{"compound": "iron bismuth selenide FeBi2Se4", "system": "ultrathin sheet, biaxially strained in plane by +3%", "method": "DFT (LDA)", "spin polarization near EF [%]": -71.25, "largest local spin magnetic moment μ_spin [Bohr magnetons]": 3.172, "strain energy [meV per atom]": 12.40, "mean in-plane 2D stress (positive = tensile) [N/m]": 3.281}